## Co2NiGa2 (space group I4/mmm)
DFT (r2SCAN) results
volume: 11.8 Å³/atom